We ran DFT (r2SCAN) on MgPdAgGa in F-43m and found that its elastic modulus c11 is 127 GPa, its elastic modulus c12 is 101 GPa and its elastic modulus c44 is 59.4 GPa.

We ran r2SCAN+rVV10 on C10H8BiCl3N2 in P-1 and found that its elastic modulus c24 is 1.7 GPa, its elastic modulus c25 is -0.7 GPa, its elastic modulus c26 is 36.3 GPa, its elastic modulus c34 is -0.5 GPa, its elastic modulus c35 is 1.4 GPa and its elastic modulus c36 is -3.5 GPa.

When FeCo4Al3 in P4/mmm is calculated with DFT (r2SCAN), the elastic modulus c11 is 330 GPa, the elastic modulus c12 is 118 GPa, the elastic modulus c13 is 135 GPa, the elastic modulus c33 is 292 GPa, the elastic modulus c44 is 158 GPa and the elastic modulus c66 is 156 GPa.

We ran DFT (r2SCAN) on Zr2GeSiSe2 in P-4m2 and found that its elastic modulus c11 is 227 GPa, its elastic modulus c12 is 60.4 GPa, its elastic modulus c13 is 77.8 GPa, its elastic modulus c33 is 115 GPa, its elastic modulus c44 is 82.3 GPa and its elastic modulus c66 is 109 GPa.

When La3YGe2C in Immm is calculated with DFT (r2SCAN), the elastic modulus c44 is 32.7 GPa, the elastic modulus c55 is 25.6 GPa and the elastic modulus c66 is 41.9 GPa.

When K4GeO4 in P-1 is calculated with DFT (r2SCAN), the elastic modulus c11 is 64.1 GPa, the elastic modulus c12 is 25.2 GPa, the elastic modulus c13 is 31.2 GPa, the elastic modulus c22 is 67.3 GPa, the elastic modulus c23 is 35.7 GPa and the elastic modulus c33 is 56.3 GPa.

When RuIrSi2 in Cm is calculated with DFT (r2SCAN), the elastic modulus c46 is 12.7 GPa.

When TiRuRh2 in P4/mmm is calculated with DFT (r2SCAN), the elastic modulus c11 is 351 GPa, the elastic modulus c12 is 226 GPa, the elastic modulus c13 is 197 GPa, the elastic modulus c33 is 382 GPa, the elastic modulus c44 is 172 GPa and the elastic modulus c66 is 181 GPa.

We ran DFT (r2SCAN) on Mg2Ag3Au2 in C2/m and found that its elastic modulus c46 is 7.0 GPa.

When Y2AuAl in Amm2 is calculated with DFT (r2SCAN), the elastic modulus c11 is 124 GPa, the elastic modulus c12 is 67.5 GPa, the elastic modulus c13 is 55.3 GPa, the elastic modulus c22 is 88.1 GPa, the elastic modulus c23 is 51.1 GPa and the elastic modulus c33 is 134 GPa.

When Y5Ru2Sn in I4/mcm is calculated with DFT (r2SCAN), the elastic modulus c11 is 104 GPa, the elastic modulus c12 is 60.3 GPa, the elastic modulus c13 is 52.3 GPa, the elastic modulus c33 is 65.5 GPa, the elastic modulus c44 is 30.0 GPa and the elastic modulus c66 is 28.7 GPa.

When Ca3Mg2Ga in Cmmm is calculated with DFT (r2SCAN), the elastic modulus c11 is 58.9 GPa, the elastic modulus c12 is 8.0 GPa, the elastic modulus c13 is 27.1 GPa, the elastic modulus c22 is 61.8 GPa, the elastic modulus c23 is 23.9 GPa and the elastic modulus c33 is 37.6 GPa.